Calculated properties

Q: What does LAK on r²SCAN geometries give for an O atom (neighbours Ga at 1.84 Å (which has 4 O), Zn at 1.91 Å (4 O), Zn at 1.91 Å (4 O); 3.47 Å from the defect) at an O vacancy holding one H (charge -1; as H on metal; the missing O was bonded to 2 Ga and 1 Zn; nearest metals In at 2.0 Å, In at 2.1 Å, In at 2.4 Å, Ga at 2.8 Å and Ga at 3.5 Å) in non-crystalline InGaZnO₄ (remark: such values missed their lab check; a learned potential made the glass; it may ionize in a larger cell; metals trap two of the electrons, and in HSE06 such forms are almost never as stable as charge +1)?
A: The quadrupole coupling C_Q of ¹⁷O is 4.21 MHz and the field-gradient asymmetry η is 0.72.

Task: estimate the r²SCAN with semicore states result for an O atom (bonded to 2 Ga and 2 Zn at 1.85 to 2.09 Å) in a-Ga-Zn-O (cation ratio Ga:Zn = 1:1) (quenched sample no. 1, free of defects) (remark: such values missed their lab check; a learned potential made the glass).
Answer: quadrupole coupling C_Q of ¹⁷O 3.20 MHz